Compound	Symmetry	System	measured	Theory	Remark	Result
HgZn2S3	Imm2, no. 44	-	-	HSE06 hybrid DFT	-	calculated smallest direct gap 2.01 eV; volumetric mass density 5.44 g/cm3; energy above the convex hull of competing phases 9 meV per atom
AgScSe2	R-3m, no. 166	-	-	HSE06 hybrid DFT	-	calculated smallest direct gap 2.55 eV
KLuMg6S8	R-3m, no. 166	-	-	HSE06 hybrid DFT	-	calculated smallest direct gap 3.91 eV; volumetric mass density 2.73 g/cm3; energy above the convex hull of competing phases 26 meV per atom
CdBe5Te6	P31m, no. 157	-	-	HSE06 hybrid DFT	-	calculated smallest direct gap 3.12 eV; volumetric mass density 5.29 g/cm3
LiCu3Hf2O6	P6_3/mcm, no. 193	-	-	r²SCAN+U	-	calculated smallest direct gap 2.89 eV
ordered K1.5Na0.5MgSiO4	Pc, no. 7	-	-	HSE06 hybrid DFT	-	calculated smallest direct gap 5.90 eV
SnS	Ama2, no. 40	-	SnS (orthorhombic, Pnma): smallest direct gap 1.3 eV	HSE06 hybrid DFT	-	calculated smallest direct gap 1.35 eV
SiS2	Pna2_1, no. 33	-	SiS2 (Ibam): density 2020 kg/m³ (298 K)	HSE06 hybrid DFT	-	calculated smallest direct gap 4.34 eV; volumetric mass density 2.27 g/cm3; energy above the convex hull of competing phases 83 meV per atom
KAuS	Cmcm, no. 63	-	-	HSE06 hybrid DFT	-	calculated smallest direct gap 3.25 eV; calculated energy gap including spin-orbit interaction 2.83 eV
BiAsO3	P2_1/m, no. 11	-	-	r²SCAN+D4	-	calculated smallest direct gap 2.82 eV
Ni5Al6O14	P-1, no. 2	-	-	HSE06 hybrid DFT	-	calculated smallest direct gap 4.75 eV
SiAs	C2/m, no. 12	ISPIN = 1	-	r²SCAN+rVV10	-	calculated smallest direct gap 2.08 eV
Cs3AlCH2Te2	Pbca	-	-	HSE06 hybrid DFT	-	calculated smallest direct gap 3.06 eV
Pa3Rh3Sb4	I-43d	-	-	HSE06 hybrid DFT	-	calculated smallest direct gap 1.16 eV; calculated energy gap including spin-orbit interaction 0.82 eV
TlHoTe2	R-3m, no. 166	-	-	HSE06 hybrid DFT	4f levels left out	calculated smallest direct gap 1.99 eV; calculated energy gap including spin-orbit interaction 0.86 eV
PbBi6O12	P-1, no. 2	-	-	HSE06 hybrid DFT	-	calculated smallest direct gap 2.22 eV; calculated energy gap including spin-orbit interaction 2.08 eV
Pb3As4O9	R3m, no. 160	-	-	HSE06 hybrid DFT	-	calculated smallest direct gap 3.60 eV; calculated energy gap including spin-orbit interaction 3.34 eV; volumetric mass density 6.03 g/cm3; energy above the convex hull of competing phases 39 meV per atom
W8Mo3Te6S16	P321	-	-	HSE06+D3	-	calculated smallest direct gap 1.21 eV; calculated energy gap including spin-orbit interaction 1.15 eV; volumetric mass density 7.93 g/cm3; energy above the convex hull of competing phases 33 meV per atom
Sc2Ti5O13	P-1, no. 2	-	-	HSE06 hybrid DFT	-	calculated smallest direct gap 3.89 eV
Sr2Ca2Dy2NiAl2O11	C2/m, no. 12	-	-	HSE06 hybrid DFT	4f levels left out	calculated smallest direct gap 3.57 eV
LiPdF5	C2/c, no. 15	-	-	HSE06 hybrid DFT	-	calculated smallest direct gap 2.28 eV
spinel MnRh2O4	-	-	-	HSE06 hybrid DFT	-	calculated smallest direct gap 2.76 eV; volumetric mass density 6.79 g/cm3; energy above the convex hull of competing phases -62 meV per atom
BaNi3O6	C2/m, no. 12	-	-	HSE06 hybrid DFT	-	calculated smallest direct gap 2.11 eV
MnSi3P5	P1, no. 1	-	-	r2SCAN meta-GGA	-	calculated smallest direct gap 1.31 eV